First-principles data

crystal & space group & case & method & N(E) within ~0.2 eV of E$_{F}$ [states/eV per atom] \\
\hline
Ti4CuAl & P4/mmm & -0.75% biaxial strain in the (110) plane & vdW-DF3-opt1 & 0.897 \\
YbSb₂O₄I & P4/mmm & - & hybrid DFT (HSE06) & 0.221 \\